Computed values

PBE0 run on trigonal LiNbO3 finished: calculated energy gap = 5.90 eV [experiment: optical gap = 3.78 eV]
r2SCAN, averaged at 300 K run on WMoTe4 (P-6m2, no. 187) finished: average effective mass of holes = 0.79 m0
optB86b-vdW run on Cd5Te4I2 (P-4m2, no. 115) finished: exfoliation energy = 15.0 meV/Å²
r2SCAN run on RbNaO (P4/nmm, no. 129) finished: V/N = 17.8 Å³ per atom
r2SCAN run on Li6SrRh (R-3m) finished: frequency of the highest optical mode at q = 0 neglecting LO–TO splitting = 414 cm^-1, lowest optical phonon frequency = 52 cm^-1, frequency of Sr vibrating in phase with its periodic images = 57 cm^-1
r2SCAN run on K2NaNb2O2(PO4)3 (Cc) finished: ΔEf = -2.58 eV atom⁻¹
r2SCAN run on ThVN3 (Ima2, no. 46) finished: calculated energy gap = 1.07 eV
HSE06 run on Cd6Nb6O19Se2 (I-42d) finished: calculated energy gap = 3.78 eV